Computed values

crystal  case  functional  remark  result
bare, unpassivated (110) NiAl  surface Ni atom (bonded to 6 Al and 3 Ni, and to 2 C of the adsorbate; level with the adsorbate-free surface's top heavy atom) beside intact adsorbed thiophene, at a coverage of 1.08/nm²  PBEsol ΔSCF on r2SCAN+rVV10 geometries  its lab check passed, but had no case like this  Ni 2p3/2 XPS peak position on a Fermi-referenced binding-energy scale calibrated with one measured line 853.01 eV; Ni 2p3/2 CLS relative to the substrate component 0.14 eV
bare, unpassivated NiSi(010) (space group No. 62, Pnma setting, b shortest)  surface Ni atom (bonded to 4 Si, and to Cl of the adsorbate; 0.1 Å above the adsorbate-free surface's top heavy atom) beside reacted SiCl4 (split into Cl3Si (on Ni and Si) and Cl (on Si)), at a coverage of 0.89/nm²  PBEsol ΔSCF on r2SCAN+rVV10 geometries  its lab check passed, but had no case like this; the thin slab distorts; the surface is metastable, as it has a lower form; its calibration, in a metal, may not carry over; other products may be lower  Ni 2p3/2 XPS peak position on a Fermi-referenced binding-energy scale calibrated with one measured line 852.81 eV